Simulation summary

At the DFT (PBEsol) level, Sr2OI2 [Ibam] (+1% biaxial strain in the (100) plane) shows an energy relative to the unstrained cell of 0.761 meV/atom and a mean in-plane stress, positive in tension of 0.395 GPa.
According to PET-MAD-S 1.6+D3(BJ) (machine-learned potential), CuAu-ordered CuInS2 [P-4m2] (+1% biaxial strain in the (001) plane, other dimensions held) has an energy relative to the unstrained cell of 2.062 meV/atom and a mean in-plane stress, positive in tension of 1.545 GPa.
At the r2SCAN meta-GGA level, rhombohedral BaBiO3 (shear strain of +2.25% between the [1-100] and [0001] directions) (remark: doubtful: the cells may differ in a second way, such as a distortion that only some of them made, so their differences needn't come from the stated change) shows an energy relative to the unstrained cell of 0.302 meV/atom and a shear stress of 0.799 GPa.
According to PET-OMat-S (machine-learned potential), Ta2W2MoN5 [P3m1] (+0.8% uniaxial strain along [0001]) has an energy relative to the unstrained cell of 0.983 meV/atom and a uniaxial stress, positive in tension of 3.520 GPa.
At the HSE06 hybrid DFT level, In7P2As3Sb2 [R3m] (uniaxial strain ∥ [1-100]: -0.75%) shows an energy relative to the unstrained cell of 0.461 meV/atom and a uniaxial stress, positive in tension of -0.650 GPa.
According to r²SCAN+D3(BJ)-ATM, cinnabar-type HgSe [P3221] (+1.5% biaxial strain in the (11-20) plane) has an energy relative to the unstrained cell of 1.680 meV/atom and a mean in-plane stress, positive in tension of 0.645 GPa.
According to PET-MAD-S 1.6 (machine-learned potential), BeSe [P42/mnm] (+1% uniaxial strain along [001]) has an energy relative to the unstrained cell of 0.820 meV/atom and a uniaxial stress, positive in tension of 1.392 GPa.
At the MACE-MPA-0+D3(BJ) (machine-learned potential) level, strontium tin oxide (Sr2SnO4) [Cmce] (under biaxial strain of -3% in the (100) plane) shows an energy relative to the unstrained cell of 21.07 meV/atom and a mean in-plane stress, positive in tension of -7.779 GPa.